Calculated properties

| formula | system | theory | remark | result |
|---|---|---|---|---|
| reaction Ni(Me-amd)* → Ni* + Me-amd* on Si-terminated NiSi2(111) precovered with 15.6 Ni per nm² | 1.15 nm² cell, Me-amd: N,N'-dimethylacetamidinate | optB88-vdW//rev-vdW-DF2 | this method puts whole depositions too far uphill | reaction energy (each species adsorbed separately) 0.19 eV |
| the reaction Ti(CH3)Cl3* → TiCl3* + CH3* on Si-terminated C54-TiSi2(111) precovered with 10.3 Cl per nm² | 1.36 nm² cell | optB88-vdW//rev-vdW-DF2 | the same calculation in rev-vdW-DF2 missed its lab check on clean surfaces' barriers; the layer has a lower arrangement that the search missed; the surface itself rearranges; counts from the reactant's rearranged layer; may include a further rebuilding of the surface; it binds differently on the clean surface | energy of the transition state less that on the clean surface, both relative to the gas 1.47 eV |
| gas-phase dissociative electron attachment e⁻ + Co(CO)2(NO)(SMe2) → Co(CO)2(SMe2)⁻ + NO | - | r2SCAN-D4//ωB97X-D3(BJ) | not checked against measurements; the double hybrid and the other functionals disagree | thermochemical threshold energy at 0 K 1.20 eV |
| In-Ga-O in the amorphous phase (In:Ga at. ratio 1:1) | O atom (of those within 4 Å) whose 1s level changes most at an O vacancy (charge +2) | r2SCAN with half a core hole | such values missed their lab check; a learned potential made the glass; some sites aren't minima in HSE06; some sites include a lasting rearrangement of the glass | shift of the centroid of the O K-edge absorption (relative to the same atom without the defect, mean over 38 sites) -0.09 eV; shift of the centroid of the O K-edge absorption (relative to the same atom without the defect, lowest of 38 sites) -0.62 eV; shift of the centroid of the O K-edge absorption (relative to the same atom without the defect, highest of 38 sites) 0.48 eV; scatter (1σ) of the shift of the centroid of the O K-edge absorption (over 38 sites) 0.25 eV; shift of the centroid of the O K-edge absorption (relative to the same atom without the defect, mean over the 10 sites where it's bonded to 2 In and 1 Ga) -0.10 eV; shift of the centroid of the O K-edge absorption (relative to the same atom without the defect, mean over the 3 sites where it's bonded to 2 In and 2 Ga) -0.23 eV |